[RPBE//rev-vdW-DF2] formation of Mo(CO)3* and CO* from Mo(CO)4* on (10-11)-oriented hexagonal MoSi2 with a terminating Si layer (remark: this method puts whole depositions too far uphill): reaction energy (each species adsorbed separately) = -1.11 eV
[HSE06 ΔSCF on r²SCAN geometries] amorphous form of InGaZnO4, O atom (of those within 4 Å) whose 1s level changes most at an O vacancy holding one H (charge -1; with two electrons trapped on metals) (remark: not checked against measurements; a learned potential made the glass; without the cell's charged background, about 0.2 eV higher per unit of positive charge; some sites may ionize in a larger cell; some sites aren't minima in HSE06; some sites include a lasting rearrangement of the glass; most sites are probably less stable than at charge +1): core-level O 1s binding-energy shift (relative to its element's mean in the defect-free film, mean over the 5 sites where it's bonded to 2 In, 1 Ga and 1 Zn) = 0.26 eV, core-level O 1s binding-energy shift (relative to its element's mean in the defect-free film, mean over the 3 sites where it's bonded to 1 In, 1 Ga and 1 Zn) = -0.57 eV, core-level O 1s binding-energy shift (relative to its element's mean in the defect-free film, mean over the 5 sites where it's bonded to 1 In and 3 Zn) = -0.87 eV
[ωB97M-V//ωB97X-D3(BJ)] gas-phase reaction CoCp(CO)2 + SiCl(OSiH3)3 → CoCl(CO)2 + Si(OSiH3)3(cyclo[CHCHCHCHCH]), second reactant: a molecular model of a chloride; surface modeled: silica (remark: not checked against measurements): reaction enthalpy at 298 K = 92.0 kJ/mol, Gibbs energy of reaction at 100 °C and 1 bar = 87.7 kJ/mol, Gibbs energy of reaction at 200 °C and 1 bar = 86.1 kJ/mol, Gibbs energy of reaction at 300 °C and 1 bar = 84.4 kJ/mol, Gibbs energy of reaction at 400 °C and 1 bar = 82.7 kJ/mol
[a mean-field microkinetic model on RPBE//rev-vdW-DF2 (worse than guessing on published processes)] thermal ALD of NiSi on Ni/Si-terminated NiSi(111) from Ni(acac)2, then SiH3N(CH3)2, doses: 10 Pa for 2 s then 100 Pa for 10 s, with 5 s purges, acac: acetylacetonate (remark: this model missed its lab check; growth from the precursor alone may be false; the model has no sink for the precursor's carbon, so any that stays limits growth; saturation is unsure, as dense layers rebuild the surface; no growth of NiSi, with solid C favoured; that may be false, as this functional puts deposition too far uphill; not yet steady): net Ni growth per cycle (200 °C) = 0.00 atoms/nm², net Si growth per cycle (200 °C) = 0.00 atoms/nm²
[ωB97X-D3(BJ)] gaseous GaMe2(hfac), name: (hexafluoroacetylacetonato)dimethylgallium: Ga-C distance (center to ligand) = 1.951 Å, Ga-O distance (center to ligand) = 1.996 Å, C-Ga-C angle = 135 degrees, smallest C-Ga-O angle = 105 degrees, largest C-Ga-O angle = 106 degrees, O-Ga-O angle = 90 degrees
[r²SCAN+rVV10 on rev-vdW-DF2 geometries] bare Pt(111), ordered monolayer of the thiol C8H18S (R-SH → RS* + ½ H2, R = octyl), 5 molecules per nm², 1 per cell (remark: this kind of calculation missed its lab check; such changes were mostly too negative): change in work function on coating = -2.34 eV
[HSE06] wurtzite aluminium nitride, aluminum–nitrogen divacancy, charge -1, spin 1/2, about Cs symmetry, nucleus: N with 4 Al at 1.85 to 1.91 Å, 1.85 Å from the atom with the most spin, mean of 2 alike, the lower in isotropic coupling's size of 2 such: isotropic ¹⁴N hyperfine coupling a = 5.28 MHz, axial ¹⁴N hyperfine coupling b (A∥ = a + 2b) = 1.35 MHz, quadrupole coupling eQVzz/h of ¹⁴N = 0.50 MHz, field-gradient asymmetry η = 0.26, net spin on the atom (in its Voronoi cell) = 0.025 electrons, net s spin on the atom (in its PAW sphere) = 0.002 electrons
[r²SCAN+rVV10] antipolar Pbca phase of HfO2 with 25% Zr substitution on the cation sublattice, fully relaxed, single Hf24Zr8O64 SQS: mean Bader charge of Zr = 2.69 e, mean Bader charge of Hf = 2.73 e, mean Bader charge of O = -1.36 e
[rev-vdW-DF2] the reaction MoCl5(g) + 5/2 chd(g) → Mo(s) + 5/2 C6H6(g) + 5 HCl(g), chd: 1,3-cyclohexadiene (remark: this method missed its lab check, putting depositions too far uphill): electronic reaction energy = 0.20 eV, reaction free energy with each gas at 1 bar (200 °C) = -2.65 eV, reaction free energy with each gas at 1 bar (300 °C) = -3.14 eV, reaction free energy with each gas at 1 bar (400 °C) = -3.64 eV
[PBE0-D3(BJ)//ωB97X-D3(BJ)] gas-phase dissociative electron attachment e⁻ + InMe(nPr) → In(nPr) + CH3⁻ (remark: not checked against measurements): thermochemical threshold energy at 0 K = 1.25 eV
[ωB97M-V//r²SCAN+rVV10] otherwise clean GaN(11-20), reaction H* + H* → H2(g) (recombinative desorption) at two bonded surface atoms (Ga-H and N-H), 1.14 nm² cell (remark: not checked against measurements): reaction energy (to the separated products) = 1.29 eV, reaction energy (to the adsorbed products, before desorption) = 1.13 eV, desorption energy of the gaseous product = 0.16 eV
[RPBE//r²SCAN+rVV10] Re(0001) with a terrace O density of 1.0 per nm², etch step *ReO + *O → ReO2(g) (the Re is an adatom, and takes O from the terrace), 1.05 nm² surface cell (remark: not checked against measurements; the open-shell product is less sure): reaction energy (to the separated products) = 4.36 eV, desorption energy of the gaseous product = 3.95 eV, desorption energy of the gaseous product (from its lowest adsorbed form found) = 4.52 eV